First-principles data

| Formula | Case | Method | Remark | Binding energy (positive if bound) relative to interstitial H 7.3 Å into the In0.5Ga0.5As (Fermi level at the VBM of In0.5Ga0.5As) [eV] | Binding energy (positive if bound) relative to interstitial H 7.3 Å into the In0.5Ga0.5As (Fermi level at mid-gap of In0.5Ga0.5As) [eV] | Binding energy (positive if bound) relative to interstitial H 7.3 Å into the In0.5Ga0.5As (Fermi level at the CBM of In0.5Ga0.5As) [eV] |
|---|---|---|---|---|---|---|
| Ge on Ga's site with added H near the interface of Al2O3 on cation-terminated In0.5Ga0.5As(001) | 3.6 Å into the In0.5Ga0.5As from interface 1, the upper cation-terminated (001) face of In0.5Ga0.5As against Al2O3 | r2SCAN | one site in one model; the passivant doesn't stay bonded at the defect; includes a wider rearrangement of the stack; not checked against measurements | 0.23 | 0.23 | 0.23 |